PBEsol ΔSCF on r²SCAN+rVV10 geometries gives a surface Al atom (bonded to 6 Al, and to Cl of the adsorbate; 0.3 Å above the adsorbate-free surface's top heavy atom) beside the adsorbed product of the step HfCl4 → HfCl3* + Cl* on bare Al(111) (coverage 0.91 per nm²) (remark: its lab check passed, but had no case like this; the product may have lower forms) an Al 2p3/2 BE (vs. EF, one-point calibration to experiment) of 73.04 eV and a XPS chemical shift of Al 2p3/2 from the substrate component of 0.39 eV. ωB97X-D3(BJ) gives gaseous IrH(CO)⁺ (doublet, cation of: carbonylhydridoiridium) a harmonic vibrational frequency of mode 1 of 6 (ascending order) of 393 1/cm, a harmonic vibrational frequency of mode 2 of 6 (ascending order) of 422 1/cm, a harmonic vibrational frequency of mode 3 of 6 (ascending order) of 528 1/cm, a harmonic vibrational frequency of mode 4 of 6 (ascending order) of 856 1/cm, a harmonic vibrational frequency of mode 5 of 6 (ascending order) of 2275 1/cm and a harmonic vibrational frequency of mode 6 of 6 (ascending order) of 2462 1/cm. a collision-limit estimate on r²SCAN-D4//PBE0-D3(BJ) gives the gas-phase reaction [ZnBr2]2 → 2 ZnBr2 (remark: not checked against measurements) a log10 k∞ (s⁻¹), upper bound, 200 °C of 6.9, a log10 k∞ (s⁻¹), upper bound, 300 °C of 8.6 and a log10 k∞ (s⁻¹), upper bound, 400 °C of 9.8. transition-state theory on optB88-vdW//r²SCAN+rVV10 gives MoO2Cl2 adsorbed on a full inhibitor layer of butanal (bound by butanal → C4H7O* + ½ H2; 5.6 per nm²) on clean TiN(100) surface (1.78 nm² supercell, gas pressure 10 Pa) (remark: not checked against measurements; it binds more strongly between the inhibitors; its electronic state is in doubt; rates may be too high at low temperature; with estimated vibrations) a log10 θ_mol,eq (fractional, non-reactive) at 400 °C of -7.7. ωB97M-V//PBE0-D3(BJ) in PySCF predicts that the gas-phase reaction Al(CH3)3 → Al(CH3)2 + CH3 (remark: not checked against measurements) has a molar reaction enthalpy at 298 K of 356.4 kJ mol⁻¹. ωB97M-V//ωB97X-D3(BJ) predicts that the gas-phase dissociative electron attachment e⁻ + Mo(CO)4(PF3) → Mo(CO)3(PF3)⁻ + CO (remark: not checked against measurements) has a thermodynamic threshold energy at 0 K of -0.19 eV. HSE06 on r²SCAN geometries gives an O atom (bonded to 3 Ga; 3.18 Å from the defect) at an O vacancy (charge 0; the missing O was bonded to 3 Ga; nearest metals Ga at 1.5 Å, Ga at 1.6 Å, Ga at 2.2 Å, Ga at 3.5 Å and Ga at 3.9 Å) in amorphous InGaO_x (In/Ga = 1/5) (remark: such values missed their lab check; a learned potential made the glass) a ¹⁷O NMR quadrupolar coupling parameter C_Q of -4.62 MHz. DD-PBE0 on HSE06 geometries predicts that interstitial C in C (Fd-3m) (charge -1, spin 1/2, about C2v symmetry, nucleus: C with 3 C at 1.30 to 1.41 Å, part of the defect and with the most spin) has an isotropic HFCC for ¹³C of 74.7 MHz, a dipolar ¹³C hyperfine coupling constant T (A∥ = a_iso + 2T) of 77.2 MHz and a spin density integrated over the atom's Voronoi cell of 0.646 electrons. optB88-vdW//rev-vdW-DF2 predicts that OH(ads) on IrSi(011) (b < a < c setting) with outermost Si layer (remark: the same calculation in rev-vdW-DF2 missed its lab check) has an energy of formation from H2O(g) and H2(g) of -1.30 eV. RPBE//rev-vdW-DF2 predicts that Ir(PF3)2* dissociation into Ir(PF3)* and PF3* on Ir(111) (remark: this method puts whole depositions too far uphill) has a reaction energy relative to isolated adsorbed species, without coadsorbate interactions of 0.07 eV. r²SCAN with semicore states gives an O atom (bonded to 1 In, 1 Ga and 2 Zn at 1.88 to 2.14 Å) in amorphous InGaZnO4 (a-InGaZnO4) (quenched sample no. 6, free of defects) (remark: such values missed their lab check; a learned potential made the glass) a ¹⁷O NMR quadrupolar coupling parameter C_Q of 2.22 MHz. HSE06 + transition-state theory with r²SCAN prefactors gives V_O defect in amorphous In-Ga-Zn oxide, In/Ga/Zn = 3/1/1 (168-atom supercell, sample 2) (remark: a learned potential made the glass; not checked against measurements) an effective activation energy of defect diffusion, charge state +2, 100 to 400 °C of 1.63 eV and a log₁₀(D₀ / cm² s⁻¹) for charge state +2, 100–400 °C of -1.4.